First-principles data

YPd₉Ag₂ (P4/mmm) was studied in DFT (r2SCAN), where its energy of formation equals -0.3 eV per atom.

Within r2SCAN+rVV10, C₁₆H₄F₈S₄ (P2₁/c) is found to have a mean Bader basin volume (C) of 9.3 Å³, a mean Bader basin volume (H) of 6.1 Å³, a mean Bader basin volume (S) of 24.3 Å³ and a mean Bader basin volume (F) of 14.7 Å³.

Nb₃Sb₃O₁₃ (Cm) was studied in r2SCAN + SOC, where its valence spin splitting equals 0.00 meV, its valence spin splitting coefficient α equals 0.10 eV Å, its conduction spin splitting equals 18 meV and its conduction spin splitting coefficient α equals 0.14 eV Å.

Within r2SCAN+rVV10, Ba₆Se₅ (C2/m) is found to have a mean Bader basin volume (Ba) of 32.4 Å³ and a mean Bader basin volume (Se) of 43.6 Å³.